Simulation summary

GGA-PBE run on CaN₂ (No. 139), strontium atom occupying a calcium lattice site, 1 in 8 finished: N(E) within ~0.4 eV of EF = 0.457 states/eV per atom
PET-OMat-S (machine-learned potential) run on WMoGeSi₃ (No. 38) finished: G_VRH = 147.7 GPa, Hill Young's modulus EH = 354.0 GPa, Poisson's ratio (Hill) = 0.199, longitudinal wave speed cL in a polycrystal = 6.755 km s⁻¹, speed of sound (shear waves, polycrystal) = 4.142 km s⁻¹, Debye characteristic temperature from elastic data = 564.2 K
GGA-PBEsol run on NbSiC₂ (No. 156), indium atom occupying a niobium lattice site, 1 in 9 finished: ΔE_sub = 1.4 eV
SevenNet-l3i5 (machine-learned potential) run on Sr₃Ca₅ (No. 139) finished: speed of sound (shear waves, polycrystal) = 1.749 km s⁻¹, Debye characteristic temperature from elastic data = 161.3 K
PBE+D3 run on LiC6 (P6/mmm), (10-10) surface, 3.7 Å film finished: workfunction = 6.2 eV
GGA-PBEsol run on CoNi₃Si₈ (No. 221), neutral antisite nickel on the silicon sublattice, 24-atom cell finished: N(E) within ~0.4 eV of EF = 0.316 states/eV per atom
SCAN run on fcc Sc, (111) surface plane, 8.1 Å film finished: N(E) within ~0.2 eV of EF = 2.143 states/eV per atom
r²SCAN run on MnP-type PtGe, (100) surface plane, 5.7 Å film (remark: doubtful: it includes the strain energy of another functional's geometry) finished: surface energy γ = 1.3 J m-2
MACE-MPA-0 (machine-learned potential) run on ThGaSi (No. 119) finished: C44 = 66.88 GPa, Poisson's ratio (Hill) = 0.267, longitudinal wave speed cL in a polycrystal = 4.665 km s⁻¹, speed of sound (shear waves, polycrystal) = 2.630 km s⁻¹, Debye characteristic temperature from elastic data = 314.1 K
AM05 run on HgTiN₂ (No. 156) finished: bulk modulus B0 = 136 GPa
PBE0@PBE run on PbSnTe₂ (No. 12) finished: calculated bandgap = 1.2 eV
r2SCAN+rVV10 run on Sn₂GeZnO₄ (No. 6) finished: cell volume per atom = 16 A^3/atom